DFT results

compound & space group & system & theory & remark & result \\
\hline
PdSe2 & Pa-3 & (010) surface, 9.4 Å film & r2SCAN meta-GGA & - & density of states within about 0.2 eV of the Fermi level 0.394 states/eV per atom \\
(010) Hf$_4$NbC$_3$N$_2$ surface & Imm2 & 9.0 Å film & DFT (PBEsol) & - & density of states within about 0.2 eV of the Fermi level 0.235 states/eV per atom \\
W$_2$Ni & I4/mmm & - & DFT (PBE) & - & density of states within about 0.2 eV of the Fermi level 1.400 states/eV per atom; mean Fermi velocity 1.999 10⁵ m/s \\
(100) LaCo$_2$B$_2$ surface & I4/mmm & 3.6 Å film & r2SCAN meta-GGA & - & density of states within about 0.2 eV of the Fermi level 0.438 states/eV per atom \\
WMnAs & P4/nmm & (100) surface, 9.4 Å film & DFT-LDA & doubtful & density of states within about 0.2 eV of the Fermi level 0.990 states/eV per atom \\
TaMoN2 & P-3m1 & - & vdW-DF & - & density of states within about 0.2 eV of the Fermi level 0.404 states/eV per atom; mean Fermi velocity 5.978 10⁵ m/s \\
HfSeTe & P3m1 & 2D form, 1 layer & DFT-LDA & - & density of states within about 0.2 eV of the Fermi level 0.268 states/eV per atom \\
(100) ordered Hf$_{0.5}$Ti$_{0.5}$Si surface & Pmn2$_1$ & 5.5 Å film & RPBE & - & density of states within about 0.2 eV of the Fermi level 0.507 states/eV per atom \\
(010) Ta$_2$WMo$_2$ surface & Fmmm & 9.1 Å film & DFT (PBEsol) & - & density of states within about 0.2 eV of the Fermi level 0.721 states/eV per atom \\
WMo2 & I4/mmm & - & r2SCAN meta-GGA & - & density of states within about 0.2 eV of the Fermi level 0.512 states/eV per atom; mean Fermi velocity 7.423 10⁵ m/s \\
PtNiAl$_2$ & Pmn2$_1$ & - & DFT-LDA & - & density of states within about 0.2 eV of the Fermi level 0.351 states/eV per atom \\
MgZr$_3$ & - & thin (111)-oriented layer, about 10 Å thick & DFT (PBEsol) & - & density of states within about 0.2 eV of the Fermi level 1.260 states/eV per atom \\
ZrTiSi4 & F222 & (110) surface, 6.4 Å film & DFT (PBE) & - & density of states within about 0.2 eV of the Fermi level 0.531 states/eV per atom \\
CaCuP & P63/mmc & - & optB88-vdW & - & density of states within about 0.2 eV of the Fermi level 0.136 states/eV per atom \\
Ti2SiGe & P-6m2 & (11-20) surface, 5.2 Å film & DFT-LDA & - & density of states within about 0.2 eV of the Fermi level 0.911 states/eV per atom \\
LiAu$_3$ & - & thin (111)-oriented layer, about 9 Å thick & DFT (PBEsol) & doubtful & density of states within about 0.2 eV of the Fermi level 0.300 states/eV per atom \\
TaWMo & I4mm & - & DFT-LDA & - & density of states within about 0.2 eV of the Fermi level 0.386 states/eV per atom; mean Fermi velocity 8.170 10⁵ m/s \\
Ta$_5$Nb & P2/m & - & r2SCAN meta-GGA & - & density of states within about 0.2 eV of the Fermi level 1.226 states/eV per atom \\
(110) MoGeSi surface & I4mm & 9.3 Å film & DFT (PBEsol) & - & density of states within about 0.2 eV of the Fermi level 0.564 states/eV per atom \\
(11$\bar{2}$0) CoPd surface & P$\bar{6}$m2 & 5.3 Å film & DFT (PBE) & - & density of states within about 0.2 eV of the Fermi level 1.336 states/eV per atom; spin polarisation near the Fermi level -80.56 %; largest spin moment on one atom 2.061 μB \\
NbWMo & Fmm2 & - & DFT (PBE) & - & density of states within about 0.2 eV of the Fermi level 0.480 states/eV per atom; mean Fermi velocity 8.095 10⁵ m/s \\
ordered In$_{0.5}$Ga$_{0.5}$Bi & - & thin (001)-oriented layer, about 15 Å thick, with P for the outermost Bi & DFT (PBEsol) & - & density of states within about 0.2 eV of the Fermi level 0.418 states/eV per atom \\
SrPdCdGa2 & P4/nmm & - & PBE+rVV10L & doubtful & density of states within about 0.2 eV of the Fermi level 0.494 states/eV per atom \\
(100) MnP-type platinum silicide surface & - & 5.7 Å film & DFT (PBE) & - & density of states within about 0.2 eV of the Fermi level 0.566 states/eV per atom \\
AlCu & - & thin (11$\bar{2}$0)-oriented layer, about 10 Å thick, with In for the outermost Al & DFT (PBEsol) & - & density of states within about 0.2 eV of the Fermi level 0.389 states/eV per atom \\
rock-salt VC & Fm-3m & (001) surface, 10.3 Å film & DFT-LDA & - & density of states within about 0.2 eV of the Fermi level 0.556 states/eV per atom \\
(10$\bar{1}$0) Be$_2$GaTi$_3$ surface & P$\bar{3}$m1 & 3.7 Å film & r2SCAN meta-GGA & - & density of states within about 0.2 eV of the Fermi level 1.066 states/eV per atom \\
rutile WO2 & P42/mnm & (100) surface, 12.5 Å film & PW91 & - & density of states within about 0.2 eV of the Fermi level 0.299 states/eV per atom \\
CaFe$_2$PAs & I4mm & - & DFT-LDA & - & density of states within about 0.2 eV of the Fermi level 0.462 states/eV per atom \\
Ir2P & - & (111) film, about 10 Å thick, with Co for the outermost Ir & DFT (PBE) & - & density of states within about 0.2 eV of the Fermi level 0.910 states/eV per atom; spin polarisation near the Fermi level -64.42 %; largest spin moment on one atom 1.149 μB \\
(001) TiSi2-type titanium digermanide surface & - & 6.6 Å film & r2SCAN meta-GGA & - & density of states within about 0.2 eV of the Fermi level 0.951 states/eV per atom \\
δ-WN & P-6m2 & (11-20) surface, 7.1 Å film & r2SCAN meta-GGA & - & density of states within about 0.2 eV of the Fermi level 0.494 states/eV per atom \\